Calculated properties

Calculations on the F⁻-assisted Si–O hydrolysis step in the aqueous etching of SiO2 (modeled by the Si(OH)2F-OSiH3 cluster) (3 added explicit waters, c(etchant) = 1 mol/L, along the associative path) with DLPNO-CCSD(T)/CBS//B3LYP-D4 plus ωB97M-V/SMD solvation (remark: this method missed its lab check) yield a Gibbs energy barrier at 25 °C (largest rise from the reactants or any minimum reached first) of 46.4 kJ/mol and a log10 of the Eyring rate per bond in s⁻¹ (25 °C, 1 mol/L of etchant) of 4.7.

With transition-state theory on HSE06-D3(BJ)//r2SCAN+rVV10, we obtain for the reaction Ru(cymene)(chd) → Ru(cymene)* + chd (Ru(cymene)(chd) = (1,3-cyclohexadiene)(p-cymene)ruthenium) on AlN(0001) fully covered by NH2 and NH3 in a 3:1 ratio, one per top Al site (1.00 nm² periodic slab, gas held at 10 Pa) (remark: r2SCAN+rVV10 missed its lab check on sticking probabilities; a lower path may exist; an upper limit; from a constrained structure, not a true saddle; the polar slab has an unscreened field; with estimated vibrations) a log10 of the reaction probability per collision (250 °C) of -27.3.

Calculations on gaseous SeMe(iPr) (name: isopropyl(methyl)selenium) with ωB97M-V//ωB97X-D3(BJ) yield a change in the cation's energy on relaxing from the neutral's geometry of -0.05 eV.

Calculations on an O atom (of a hydroxyl; neighbours Zn at 2.00 Å (which has 4 O), In at 2.33 Å (5 O), In at 2.48 Å (4 O); H at 0.971 Å; 0.97 Å from the defect) at interstitial H (charge -1; as a hydroxyl; nearest metals Zn at 2.5 Å, In at 2.8 Å, Ga at 2.9 Å, In at 2.9 Å and Ga at 3.5 Å) in low-density non-crystalline InGaZnO4 (mass density 4.75 g/cm³) with LAK ΔSCF on r2SCAN geometries (remark: a learned potential made the glass; it may ionize in a larger cell; metals trap two of the electrons, and in HSE06 such forms are almost never as stable as charge +1; includes a lasting rearrangement of the glass; without the cell's charged background, about 0.2 eV higher per unit of positive charge) yield a core-level O 1s binding-energy shift (relative to its element's mean in the defect-free film) of 0.93 eV.

With r2SCAN+rVV10//rev-vdW-DF2, we obtain for the reaction cyclo[C(C)CCCHCHCH]* → CCCHCHCHCC* on Ru(10-15) (remark: the same calculation in rev-vdW-DF2 missed its lab check) an activation barrier from the adsorbed reactant of 0.90 eV.

Calculations on the reaction Si-Si + HCl → Si-Cl + H-Si of one molecule with one Si-Si bond in hydrogenated amorphous SiC with 42 atomic percent hydrogen (simulated as Si40C44H60) (for one 2.4 Å bond taken as typical, with Si (coordinated to 3 C and 1 Si, at 89°, 111° and 119° to the bond) displaced from the attacked Si (coordinated to 1 H, 1 C and 2 Si)) with transition-state theory on r2SCAN+rVV10 (remark: not checked against measurements; the glass is a bond-switching model; other bonds change too; the highest of 2 saddles; no tunnelling or back reaction) yield a log10 of the prefactor in s⁻¹ (including the zero-point term, 25 °C) of 12.2, a log10 of the rate constant in s⁻¹ (once the molecule is beside the bond, 400 °C) of 0.8, a log10 of the rate per bond in s⁻¹ (in equilibrium with the gas at 1 bar, 400 °C) of -5.3, a log10 of the prefactor in s⁻¹ (including the zero-point term, 400 °C) of 12.2, a log10 of the rate constant in s⁻¹ (once the molecule is beside the bond, 900 °C) of 5.7 and a log10 of the rate per bond in s⁻¹ (in equilibrium with the gas at 1 bar, 900 °C) of -0.9.

With ωB97X-D3(BJ), we obtain for gaseous Ga(allyl)Me⁻ (singlet, anion of: (allyl)(methyl)gallium) a shortest Ga-C distance (center to ligand) of 2.096 Å, a longest Ga-C distance (center to ligand) of 3.312 Å and a C-Ga-allyl angle of 91 degrees.

With HSE06 hybrid DFT, we obtain for wurtzite AlN with Mg on 8.33% of the cation sites and Sn on 8.33% of the cation sites (stress-free, one quasi-random Al40Mg4Sn4N48 cell) a longitudinal sound speed along c at open circuit of 9.96 km/s.